Computed values

Formula, Space group, Case, Theory, Electronic density of states near the Fermi level (within about 0.2 eV) [states/eV per atom]
vanadium(IV) sulfide, "P-3m1, No. 164", "2D sheet, number of layers: 1", PBE+D3(BJ), 0.782